When unstrained Ti3Ga (D0_19 (Ni3Sn type), P63/mmc) is measured, a = 5.76 Å. r2SCAN meta-GGA gives D019 Ti3Ga (P63/mmc) (-0.75% uniaxial strain along [11-20]) an a of 5.691 angstrom, a unit-cell parameter c of 4.622 angstrom, a ρ of 5.497 g/cm³, an average distance from each atom to its closest neighbor of 2.773 angstrom, a shortest bond length from Ti to its first coordination sphere of 2.762 angstrom and a longest Ti bond length in the first coordination shell of 2.927 angstrom. In the lab, SiC (P63mc) shows a = 3.079, c = 20.147 Å (8H, 300 K). In the lab, SiC (phase not stated) shows a density of 3.2 g/cm³ (fibre). DFT (PBE) predicts that 8H-silicon carbide has an a of 3.100 angstrom, a unit-cell parameter c of 20.27 angstrom, a ρ of 3.156 g/cm³, an average distance from each atom to its closest neighbor of 1.898 angstrom, a shortest bond length from Si to its first coordination sphere of 1.898 angstrom and a longest Si bond length in the first coordination shell of 1.906 angstrom.